Calculated properties

With r²SCAN+rVV10, we obtain for a free-standing (001) slab of polar orthorhombic (Pca21) Hf<sub>0.5</sub>Zr<sub>0.5</sub>O<sub>2</sub> with 2 cation layers (polar axis: c, ordering: alternate Hf and Zr planes, adsorbate loading per face: 2 H<sub>2</sub>O per 26 Å²) (remark: the same calculation in HSE06 missed its lab check; it may have no barrier to the lower form; sensitive to the arrangement of H; only metastable; the k-mesh can miss a band edge) an ionisation energy (from the bulk band edge, polarization's positive face) of 5.60 eV and an ionisation energy (from the bulk band edge, polarization's negative face) of 5.92 eV. Calculations on a Si atom (bonded to 4 O at 1.60 to 1.63 Å; 2.2 Å into the amorphous SiO2 from the Si/SiO2 interface at the channel's lower face) in a stack of HfO2/SiO2 on Si(001) (model 2) with HSE06 ΔSCF (remark: atoms' shifts narrowly missed their lab check; one small model of the interface; the frozen core made Si's shifts 12% too large in test molecules; includes this model's interface dipole) yield a core-level Si 2p binding-energy shift (relative to the mean line inside the Si) of 3.66 eV. With r²SCAN+rVV10, we obtain for 3L-WS<sub>2</sub> with AbA/CaC/AbA stacking order (stacking written from the bottom layer up, anion sites capitalized) (remark: not checked against measurements) a valence band maximum relative to the vacuum above (at Γ) of -5.429 eV, a share of the valence band maximum on layer 1 from the bottom of 22 %, a share of the valence band maximum on layer 2 from the bottom of 55 %, a share of the valence band maximum on layer 3 from the bottom of 22 %, a conduction band minimum relative to the vacuum above (at K) of -4.046 eV and a share of the conduction band minimum on layer 1 from the bottom of 0.00 %. With ωB97X-D3(BJ), we obtain for gaseous InH2(SiMe3)⁺ (doublet, in loosely held pieces, cation of: dihydrido(trimethylsilyl)indium) a shortest In-H distance of 2.872 Å and a In-Si distance of 2.748 Å. With scalar-relativistic Hartree-Fock, we obtain for an isolated pair of neutral S and Zr atoms (lowest electronic state found, spin-unrestricted) (remark: unlike r2SCAN's) a net number of unpaired spins (1.2 Å apart) of 4, a net number of unpaired spins (1.5 Å apart) of 0.00 and a net number of unpaired spins (1.6 Å apart) of 0.00. With ωB97X-D3(BJ), we obtain for the reactant complex of the gas-phase ligand exchange WOCl4 + AlH3 → WH(O)Cl3 + AlH2Cl (singlet) an entropy at 298 K and 1 bar relative to the separated reactants of -150.1 J/(mol K), a W-Al distance (additional bond between the two reactants) of 2.81 Å, a W-Al Mayer bond order (additional bond between the two reactants) of 0.24, a O-Al distance (additional bond between the two reactants) of 1.85 Å, a O-Al Mayer bond order (additional bond between the two reactants) of 0.64 and a total Hirshfeld charge on the first reactant's atoms of -0.05 e. Calculations on gaseous GaCl(NH2)2 (name: diamidochlorogallium) with binary-encounter-Bethe (BEB) theory on Hartree-Fock orbitals with an ωB97M-V threshold (remark: not checked against measurements) yield a peak total electron-impact ionization cross section of 10.8 Å² and an electron energy at the peak of the ionization cross section of 78 eV. Calculations on an O atom (bonded to 1 In and 2 Ga; to 2 In and 2 Ga without the defect; 2.23 Å from the defect) at an O vacancy (charge +2; the missing O was bonded to 2 Ga and 1 Zn; nearest metals Zn at 2.0 Å, Ga at 2.2 Å, Ga at 2.3 Å, Ga at 2.5 Å and Ga at 3.3 Å) in amorphous 2:1:1 indium-gallium-zinc oxide with r2SCAN (remark: not checked against measurements; a learned potential made the glass; without the cell's charged background, about 0.2 eV higher per unit of positive charge; with the core hole its sign may differ) yield an initial-state O 1s binding-energy shift (relative to its element's mean in the defect-free film) of 1.00 eV and an initial-state O 1s binding-energy shift (relative to the same atom without the defect) of 0.74 eV. Calculations on an O atom (bonded to 1 In, 2 Ga and 1 Zn; 3.75 Å from the defect) at interstitial H (charge +1; as a hydroxyl; nearest metals Zn at 2.4 Å, Zn at 2.4 Å, In at 2.7 Å, In at 3.4 Å and Ga at 3.5 Å) in amorphous 2:2:1 indium-gallium-zinc oxide with r2SCAN (remark: such values missed their lab check; a learned potential made the glass) yield a quadrupole coupling C_Q of ¹⁷O of 2.90 MHz and a field-gradient asymmetry η of 0.75. Calculations on Cu self-diffusion along the coincidence interface of Cu(111) with Al-terminated wurtzite AlN(0001) (13:9 surface unit cells, twist angle 13.9°, in-plane strain in AlN of -2.2% and -2.2%) with RPBE (remark: the same calculation in r2SCAN missed its lab check; an idealized interface) yield a formation energy of the Cu vacancy of 0.95 eV and a formation energy of the Cu self-interstitial of 1.89 eV. Calculations on the O-site N dopant in amorphous InGaZnO (In/Ga/Zn = 1/1/2) (averaged across sites) with HISS (remark: a learned potential made the glass; not checked against measurements, and a related check on crystals missed) yield a transition level below conduction band (+1/-1) of 1.47 eV and a transition level above valence band (+1/-1) of 1.93 eV. With PBE0-D3(BJ)//ωB97X-D3(BJ), we obtain for the gas-phase dissociative ionization e⁻ + GeMeCl3 → GeMeCl2 + Cl⁺ + 2 e⁻ (remark: not checked against measurements) a thermochemical threshold energy at 0 K of 16.94 eV. With ωB97X-D3(BJ), we obtain for gaseous W(CO)(NO)⁻ (singlet, anion of: carbonyl(nitrosyl)tungsten) a W-C distance of 1.904 Å, a W-N distance of 1.749 Å and a C-W-N angle of 88 degrees. Calculations on the gas-phase dissociative electron attachment e⁻ + FeCp(CO) → FeCp⁻ + CO with PBE0-D3(BJ)//ωB97X-D3(BJ) (remark: not checked against measurements) yield a thermochemical threshold energy at 0 K of 1.17 eV. With ωB97M-V//ωB97X-D3(BJ), we obtain for dissociative ionization of gaseous GeF(NH<sub>2</sub>) by electron impact to give GeF + NH<sub>2</sub>⁺ + 2 e⁻ (remark: not checked against measurements) a thermochemical threshold energy at 0 K of 14.97 eV. With transition-state theory on PBE0-D3(BJ), we obtain for the gas-phase reaction Sn(OiPr)4 + H2S → Sn(OiPr)3(SH) + iPrOH (remark: not checked against measurements; the barrier from the reactants' complex may be much higher) a log10 of the rate per molecule in s⁻¹ under 100 Pa of the co-reactant (200 °C) of 3.4, a log10 of the rate per molecule in s⁻¹ under 100 Pa of the co-reactant (300 °C) of 3.3 and a log10 of the rate per molecule in s⁻¹ under 100 Pa of the co-reactant (400 °C) of 3.3.